hydroxylated bixbyite In2O3(111), with 3.4 bridging OH per nm², surface In atom (bonded to 5 O; 1.5 Å below the adsorbate-free surface's top heavy atom) beside the adsorbed product of the step O-H* + Ta(NMe2)5 → O-Ta(NMe2)4* + HNMe2, coverage 0.56 per nm² | r2SCAN ΔSCF on r2SCAN+rVV10 geometries (remark: its lab check passed, but had no case like this; its calibration, in a metal, may not carry over; the product may have lower forms) | core-level In 3d5/2 binding energy (from the vacuum level of the adsorbate-free surface, calibrated to one measured line): 448.66 eV
pristine InP (110) facet, surface In atom (bonded to 3 P, and to F of the adsorbate; 0.4 Å below the adsorbate-free surface's top heavy atom; one of 2 alike) beside reacted SF6 (split into F3S (with no bond to the surface), 2 × F (on In) and F (on P)), coverage 0.68 per nm² | PBEsol ΔSCF on r2SCAN+rVV10 geometries (remark: its lab check passed, but had no case like this; its calibration, in a metal, may not carry over; other products may be lower) | core-level In 3d5/2 binding energy (from the vacuum level of the adsorbate-free surface, calibrated to one measured line): 449.29 eV